- BaScGeF in P4/nmm, #129: r²SCAN atomic volume 25.3 Å^3/atom
- wolframite-type ScTaO4 in P2/c: LDA atomic volume 11.2 Å^3/atom
- W$_2$B$_3$ in Imm2, #44: HSE atomic volume 9.6 Å^3/atom
- Y$_3$Zn$_2$In in P4/mmm, #123: GGA-PBEsol atomic volume 23.0 Å^3/atom